DFT results

Calculations on Al(NMe2)3 adsorbed on bare Cu(111) (coverage 0.67 per nm², intact) with rev-vdW-DF2 yield a shortest interfacial Al-Cu bond, adsorbate Al to substrate Cu of 2.58 Å.
With rev-vdW-DF2, we obtain for AlH3(N(CH3)3) adsorbed on Al-terminated θ-CuAl2(001) precovered with 2.2 acac per nm² (1.83 nm² cell, acac: acetylacetonate) (remark: the surface itself rearranges; the layer rearranges into a higher form than its reference, and a lower one may exist; the layer has a lower arrangement that the search missed) a nearest-neighbour Al_ads–Cu_surf distance of 2.58 Å, a minimum Al-Al bond length between adsorbate and surface of 2.71 Å, a nearest-neighbour H_ads–Al_surf distance of 1.74 Å, an intramolecular Al–N bond length of the adsorbed species of 2.12 Å, an intramolecular C–N bond length of the adsorbed species of 1.48 Å and a longest Al-H bond length in the adsorbate of 1.80 Å.